Task: estimate the r2SCAN result for K2PdCl2F2 [Cmmm].
Answer: atomic volume 22 Å^3/atom